Simulation summary

| crystal | case | theory | remark | result |
|---|---|---|---|---|
| the aqueous cleavage of the Si-N bond of Si(NHSiH3)2(OH)-NHSiH3 (a cluster model of silicon nitride) by F⁻ | 3 further explicit waters, etchant at 1 mol/L, associative path | PBE0-D3(BJ)/SMD//B3LYP-D4 | this method missed its lab check; the change with temperature is unreliable; ωB97M-V's Si-N barriers are far below those from measured etch rates | base-10 logarithm of the per-bond Eyring rate in s⁻¹ at 80 °C and an etchant concentration of 1 mol L⁻¹ 0.8 |
| the aqueous cleavage of the Ge-S bond of GeH2(OH)-SGeH3 (a cluster model of GeS2) by water | 3 further explicit waters, in pure water, associative path | ωB97M-V/C-PCM//B3LYP-D4 | this method missed its lab check; the change with temperature is unreliable; rough, as its top isn't a saddle | log10 of the pseudo-first-order Eyring rate constant per bond in s⁻¹ at 80 °C in pure water -3.2; log10 of the pseudo-first-order Eyring rate constant per bond in s⁻¹ at 160 °C in pure water -1.9 |